DFT results

Q: What does TASK give for an O vacancy near the interface of SiO2 on GaN(1-100) (4.3 Å into the amorphous SiO2 from interface 2, at a site bonded to 2 Si) (remark: one site in one model; not converged with the cell's size; the same calculation in HSE06 missed its lab check)?
A: The ε(+2/0) − E_VBM, GaN is 2.01 eV.

Q: What does TASK give for an N vacancy close to the Si3N4/GaN interface for the two polar orientations of GaN (3.7 Å into amorphous Si3N4 from interface 1 (Ga face, (0001), of GaN), site bonded to 3 Si) (remark: one site in one model; a metastable level in HSE06; the defect moves or rebonds away from this site; includes a wider rearrangement of the stack; not converged with the cell's size; the same calculation in HSE06 missed its lab check)?
A: The ε(+1/0) − E_VBM, GaN is 2.21 eV and the ε(0/-1) − E_VBM, GaN is 1.84 eV.

Q: What does HSE06 give for an interface-adjacent H interstitial in the Al2O3/GaN(0001) heterostructure (0.8 Å into GaN from interface 2, N face (000-1) of GaN against Al2O3, bonded to 1 N at charge +1 and to 3 Al at charge -1) (remark: one site in one model; its depth differs with its charge; this method missed its lab check)?
A: The ε(+1/-1) − E_VBM, GaN is 2.93 eV, the depth of the (+1/-1) level below the GaN conduction band minimum is 0.28 eV, the E_t − E_v (+1/-1), a-Al2O3 is 4.38 eV and the trap depth below the conduction band of amorphous Al2O3, +1/-1 transition is 1.06 eV.

Task: estimate the r²SCAN result for an N vacancy near the heterointerface of Al0.25Ga0.75N grown pseudomorphically on GaN(0001) (Al0.25Ga0.75N/GaN interface 1, gallium-polar (0001) orientation of the GaN, 1.6 Å into the GaN) (remark: one site in one model; one charge is only metastable; the same calculation in HSE06 missed its lab check).
Answer: ε(+3/+2) − E_VBM, GaN -0.09 eV, ε(+3/+1) − E_VBM, GaN -0.11 eV, ε(+2/+1) − E_VBM, GaN -0.12 eV, ε(+1/0) − E_VBM, GaN 2.41 eV and ε(0/-1) − E_VBM, GaN 2.57 eV

Q: What does HSE06 give for Ga-vacancy defect near the interface of a pseudomorphically strained Al0.5Ga0.5N epilayer on GaN(0001) (6.0 Å into the Al0.5Ga0.5N from interface 2, the N-face (000-1) of GaN against Al0.5Ga0.5N, site bonded to 4 N) (remark: one site in one model; this method missed its lab check)?
A: The ε(0/-1) − E_VBM, GaN is 1.18 eV, the depth of the (0/-1) level below the GaN conduction band minimum is 2.03 eV, the ε(0/-1) − E_VBM, Al0.5Ga0.5N is 1.65 eV, the depth of the (0/-1) level below the Al0.5Ga0.5N conduction band minimum is 2.50 eV, the ε(-1/-2) − E_VBM, GaN is 1.58 eV and the depth of the (-1/-2) level below the GaN conduction band minimum is 1.63 eV.

Q: What does HISS give for a dangling bond on an N atom bonded to three Ga, near the Al<sub>2</sub>SiO<sub>5</sub>–GaN(0001) interface (1.2 Å into the GaN from interface 2, the N face, (000-1), of GaN against Al2SiO5) (remark: one site in one model; the same calculation in HSE06 failed its lab check on Si and SiC)?
A: The ε(0/-1) − E_VBM, GaN is 1.81 eV.